| formula | symmetry | case | functional | remark | result |
|---|---|---|---|---|---|
| the gas-phase dissociation BCl2Br⁺ → BClBr⁺ + Cl | - | - | ωB97M-V//ωB97X-D3(BJ) | not checked against measurements | E_diss at 0 K 1.46 eV |
| oxygen vacancy (V_O) in amorphous gallium zinc oxide with Ga:Zn = 1:1 | - | model 7 (162 atoms/cell) | HSE06 | a learned potential made the glass; not checked against measurements; the RPA puts such levels lower in energy | (+2/0) charge transition level below the conduction band minimum, between the most stable site of each charge state 0.12 eV |
| an O vacancy near the interface of amorphous Al2O3 on bixbyite In2O3(001) | - | 0.1 Å into the amorphous Al2O3 from interface 1 | r2SCAN | one site in one model; one charge is only metastable; includes a wider rearrangement of the stack; the same calculation in HSE06 missed its lab check | +1/0 transition level above the VBM of bixbyite In2O3 1.85 eV |
| reaction MoBr4* + Al* → MoBr3* + AlBr* on the Mo(110) surface | - | - | harmonic transition-state theory on optB88-vdW//rev-vdW-DF2 | the same calculation in rev-vdW-DF2 missed its lab check on barriers; close to its periodic image, so may depend on the cell's size; a reactant or product has no intact minimum; further bonds break past the saddle | base-10 logarithm of the per-site forward rate constant in s⁻¹ at 200 °C and unit coverages 8.4; base-10 logarithm of the per-site forward rate constant in s⁻¹ at 300 °C and unit coverages 9.2; base-10 logarithm of the per-site forward rate constant in s⁻¹ at 400 °C and unit coverages 9.7 |
| Cl substituting for Sc at the coincidence interface of Al3Sc(111) with Ta-terminated WC-type TaN(0001) | - | substituting for Sc 0.5 Å from the interface plane, one solute atom per 0.87 nm², matched at 1:4 surface cells, rotated by 0°, TaN strained by -1.6% and -1.6% | r2SCAN | not checked against measurements; an idealized interface, with no sites tried inside the TaN | E_seg relative to a substitutional site in bulk Al3Sc (negative if bound) -1.18 eV |
| B-substituted Ga0.75Sc0.25N in the zinc blende structure, with a B cation site fraction of 16.7% | - | 0 GPa, Ga28Sc12B8N48 quasirandom supercell, single configuration | r2SCAN+rVV10 | - | effective coordination number of gallium 4.0; average length of bonds to Ga 1.952 Å; effective coordination number of scandium 3.9; average length of bonds to Sc 2.072 Å; effective coordination number of boron 3.2; average length of bonds to B 1.543 Å |
| V2AlC | P63/mmc | Cu on C's site | optB86b-vdW on r2SCAN geometries | not checked against measurements | heat of solution of copper (references: bulk Cu, diamond-phase carbon) 5.76 eV |
| CuAl2 | I4/mcm | Al migration by the vacancy mechanism, self-diffusion | r2SCAN | - | relaxation volume in the lowest-energy state -3.7 Å3; saddle-point relaxation volume -1.0 Å3 |
| α-cristobalite SiO2(101) with 4.9 single silanols per nm² | - | Hf atom (in Cl2H2HfN; bonded to N and 2 Cl, and to 2 O of the surface) of the adsorbed product of the step O-HfCl3* + NH3 → O-HfCl2(NH2)* + HCl (earlier: HfCl4 binds at O-H and loses Cl as HCl), coverage 0.61 per nm² | r2SCAN ΔSCF on r2SCAN+rVV10 geometries | not checked against measurements; the product may have lower forms; less sure for a transition metal in a compound | XPS chemical shift of Hf 4f7/2 vs. Hf bonded to 4 Cl in HfCl4(g) -1.29 eV; initial-state term of ΔEB(Hf 4f7/2) relative to Hf attached to 4 Cl in HfCl4 gas -0.79 eV; final-state component ΔE_final of the Hf 4f7/2 shift from Hf bonded to 4 Cl in HfCl4 gas -0.50 eV |
| non-crystalline In-Nb oxide with In and Nb in a 5:1 molar ratio | - | - | r2SCAN | a learned potential made the glass; not checked against measurements | fraction of In atoms with coordination number 4 4 %; fraction of In atoms with coordination number 5 39 %; fraction of In atoms with coordination number 6 54 %; fraction of In atoms with coordination number 7 2 % |
| low-density a-InGaZnO4 (ρ = 5.24 g/cm³) | - | Ga atom (neighbours O at 1.84, 1.84 and 1.84 Å; H at 1.65 Å; nearest metal Zn at 2.87 Å; 1.65 Å from the defect) at an O vacancy holding one H (charge -1; as H on metal; the missing O was bonded to 1 In, 1 Ga and 1 Zn; nearest metals Ga at 1.8 Å, Zn at 2.1 Å, In at 2.3 Å, Zn at 2.9 Å and Zn at 3.2 Å) | LAK ΔSCF on r2SCAN geometries | not checked against measurements; a learned potential made the glass; it may ionize in a larger cell; metals trap two of the electrons, and in HSE06 such forms are almost never as stable as charge +1; without the cell's charged background, about 0.2 eV higher per unit of positive charge | Ga 2p BE shift vs. mean Ga BE of the defect-free film 0.15 eV |
| first intermediate in the aqueous cleavage of the Si-Si bond of Si(SiH3)(NH2)(OH)-SiH3 (a cluster model of silicon with nitrogen) by OH⁻ | - | 3 further explicit waters, etchant at 1 mol/L, associative path; at this point: adduct | ωB97M-V/SMD//B3LYP-D4 | - | Si(central)–Si(leaving) Wiberg index 0.74; intrinsic atomic orbital (IAO) charge on the Si center 1.18 e; leaving Si atom charge (IAO) 0.13 e |
| amorphous In-Ga-Zn oxide (In:Ga:Zn = 1:1:2) | - | O atom (bonded to 2 In and 2 Zn; 3.11 Å from the defect) at interstitial H (charge +1; as a hydroxyl; nearest metals Zn at 2.5 Å, Zn at 2.6 Å, In at 2.8 Å, Zn at 2.8 Å and Zn at 2.9 Å) | LAK on r2SCAN geometries | such values missed their lab check; a learned potential made the glass | NQCC C_Q for ¹⁷O -2.31 MHz |
| bond scission of adsorbed CCHCHCHC that gives CHCHC* and CHC* on the Al-terminated (110) surface of Al3Ti | - | - | r2SCAN+rVV10//rev-vdW-DF2 | the same calculation in rev-vdW-DF2 missed its lab check | barrier height from the adsorbed reactant to the transition state 1.29 eV |
| 4H-carborundum | #186 | Si monovacancy paired with the O interstitial (V(Si)–O(i)), 4H polytype, charge +1, spin 1/2, on the hexagonal site of Si, about Cs symmetry, nucleus: Si with 4 C at 1.87 to 1.98 Å, 3.15 Å from the atom with the most spin | PBEsol on HSE06 geometries | a lower, rearranged state exists | local spin population from Voronoi analysis 0.003 electrons |
| bare wurtzite ZnO(10-10) | - | ordered monolayer of the phosphonic acid C4H11O3P (R-PO(OH)2 → RPO3H* + H*, R = butyl, H* on a surface anion), Γ = 2.39 molecules nm⁻², 2/cell | rev-vdW-DF2 | protons moved, so the layer isn't quite the equation's product | number of gauche defects in the chains 0 per cell; average number of molecule–surface bonds 2 per molecule; bond length ⟨r(O_mol–Zn_surf)⟩ 1.95 Å |
| amorphous Ga2O3 (a-Ga2O3) | - | O atom (bonded to 4 Ga; to 3 Ga without the defect; 3.80 Å from the defect) at an O vacancy holding two H (charge 0; as two H on metals; the missing O was bonded to 3 Ga; nearest metals Ga at 1.7 Å, Ga at 1.9 Å, Ga at 2.1 Å, Ga at 2.9 Å and Ga at 3.2 Å) | r2SCAN | not checked against measurements; a learned potential made the glass; with the core hole its sign may differ | initial-state chemical shift of the O 1s binding energy from its mean in the defect-free film -0.06 eV; O 1s binding energy shift without final-state effects, relative to the same atom in the absence of the defect 0.11 eV |
| MoH2 adsorbed on Si-terminated hexagonal MoSi2(10-11) | - | - | optB88-vdW//rev-vdW-DF2 | the same calculation in rev-vdW-DF2 missed its lab check; the surface itself rearranges; an adsorbed atom has sunk below the surface | energy of formation from Mo(s) and H2(g) 0.43 eV |
| zinc-blende GaP | F-43m | O on P's site, charge +1, no free-carrier scattering | r2SCAN + T-matrix and Boltzmann transport | this method missed its lab check on dopants that give free carriers; the defect's scattering is probably a little low | lattice thermal conductivity at 300 K for a defect concentration of 1 × 10¹⁷ cm⁻³ 102 W m⁻¹ K⁻¹; lattice thermal conductivity at 300 K for a defect concentration of 1 × 10¹⁸ cm⁻³ 91.9 W m⁻¹ K⁻¹; 300 K lattice thermal conductivity at a defect density of 1E19 cm-3 66.4 W m⁻¹ K⁻¹; κ_latt(300 K) at a defect concentration of 1×10²⁰ cm⁻³ 33.9 W m⁻¹ K⁻¹; κph (T = 300 K, n_def = 1 × 10²¹ cm⁻³) 13.1 W m⁻¹ K⁻¹ |
| H/Ge(001)-(2×1), H-covered everywhere but the reaction site | - | reaction SiH4(g) → SiH3* + H* (dissociative adsorption) at the two atoms of one dimer (bare Ge and bare Ge), 2.56 nm² slab cell | r2SCAN+rVV10 | - | length of the newly formed Si-Ge bond in the product 2.37 Å; length of the newly formed H-Ge bond in the product 1.54 Å |
| zinc-blende SiC (3C, F-43m) with 6.25% Te substitution on the C sublattice (3.0×10²¹ dopants/cm³) | - | non-SOC calculation, ordered array of neutral impurities, host at its undoped r2SCAN lattice constants | LAK on r2SCAN geometries | not checked against measurements | Fermi level referenced to the CBM in the charged, jellium-compensated undoped cell with as many conduction electrons 1.415 eV |
| wurtzite AlN with 25% B on the cation sublattice, the B atoms filling neighboring basal planes in turn | - | σ = 0, Al36B12N48 supercell | r2SCAN | the same calculation in r2SCAN+rVV10 missed its lab check | k_t² 5.1 % |
| AlN(0001) with a 3:4 ratio of adsorbed F to top-layer Al | - | surface Al atom (bonded to F and 3 N; 1.7 Å below the adsorbate-free surface's top heavy atom) beside reacted AlMe2Cl (split into C2H6Al (on Al and F) and Cl (on Al)), 1.00 nm⁻² coverage | r2SCAN+rVV10 | the slab has an unscreened polarization field; other products may be lower | length of the Al–F bond 1.65 Å; minimum bond distance r_min(Al–N) 1.91 Å; largest bonded Al–N distance 1.92 Å |
| gas-phase dissociative electron attachment e⁻ + Ti(iPr)Cl3 → TiCl3 + iPr⁻ | - | - | B2GP-PLYP-D3(BJ)//ωB97X-D3(BJ) | not checked against measurements | thermodynamic threshold (T = 0 K) 2.53 eV |